{"compound": "triclinic C₂H₆N₁₀O₂", "space_group": "P1̄", "system": "+2% biaxial strain in the (001) plane, other dimensions held", "method": "r2SCAN+D3(BJ)", "remark": "doubtful", "effective mass of electrons [m_0]": 4.45}
{"compound": "rock-salt aluminum nitride", "system": "-2% uniaxial strain along [110]", "method": "SCAN+rVV10", "effective mass of electrons [m_0]": 0.37}
{"compound": "C14H10", "space_group": "P21", "system": "at 2 GPa", "method": "r2SCAN+rVV10", "remark": "doubtful", "effective mass of electrons [m_0]": 2.35}
{"compound": "orthorhombic CuInGeS₃", "space_group": "Ama2", "method": "PBEsol", "effective mass of electrons [m_0]": 0.76}
{"compound": "post-aragonite calcium carbonate", "space_group": "Pmmn", "method": "HSE06", "remark": "doubtful", "effective mass of electrons [m_0]": 3.54}
{"compound": "RbTlCu2H4", "space_group": "F-43m", "method": "HSE06", "effective mass of electrons [m_0]": 0.40}
{"compound": "monoclinic CdMg₂I₆", "space_group": "C2/m", "system": "at 2 GPa", "method": "rev-vdW-DF2", "effective mass of electrons [m_0]": 0.57}
{"compound": "SnTe", "system": "sheet", "method": "PBEsol", "effective mass of electrons [m_0]": 0.07}
{"compound": "orthorhombic Mg₃TeSe₂", "space_group": "Immm", "system": "+1% biaxial strain in the (010) plane", "method": "WC", "effective mass of electrons [m_0]": 0.26}
{"compound": "layered LiCrO2", "space_group": "R-3m", "system": "-0.8% uniaxial strain along [0001]", "method": "PBEsol", "remark": "not the ground state", "effective mass of electrons [m_0]": 1.15}
{"compound": "cubic Na₉PTe₃", "space_group": "Pm3̄m", "method": "LDA (VWN)", "effective mass of electrons [m_0]": 0.16}
{"compound": "monoclinic NiAuBaF₆", "space_group": "C2", "method": "PBEsol", "remark": "doubtful: the gap is so narrow that the bands may be inverted", "effective mass of electrons [m_0]": 5.76}